Calculated properties

| formula | theory | remark | result |
|---|---|---|---|
| CHOH* ⟶ HCO* + H* at the Si-terminated (011) facet of RhSi (MnP structure type, lattice constants b < a < c) | RPBE//rev-vdW-DF2 | - | energy barrier for the surface reaction from the adsorbed initial state 0.43 eV |
| breakup of surface-bound CH$_2$CCHC(CH$_2$)OH into an adsorbed CH$_2$CCHC(CH$_2$)O fragment and one hydrogen adatom on the scandium/silicon-terminated (010) face of ScSi (c the shortest axis, b the longest) | r2SCAN+rVV10//rev-vdW-DF2 | the same calculation in rev-vdW-DF2 missed its lab check | energy barrier for the surface reaction from the adsorbed initial state 0.46 eV; transition-state energy referenced to the vapour-phase reactant -2.75 eV |
| the reaction NiO(EtCp)* → NiO* + (EtCp)* on Ni(111) | optB88-vdW//rev-vdW-DF2 | the same calculation in rev-vdW-DF2 missed its lab check; the saddle has no imaginary mode on a rigid slab; close to its periodic image, so may depend on the cell's size; DFT didn't follow the whole path | energy barrier for the surface reaction from the adsorbed initial state 0.64 eV |
| the reaction Al(N(CH3)2)3Cl* → Al(N(CH3)2)2Cl* + N(CH3)2* on Al/Co-terminated CoAl(110) | r2SCAN+rVV10//rev-vdW-DF2 | the same calculation in rev-vdW-DF2 missed its lab check; the program warned about an electronic state; the slab's lower magnetic state isn't used | energy barrier for the surface reaction from the adsorbed initial state 0.28 eV |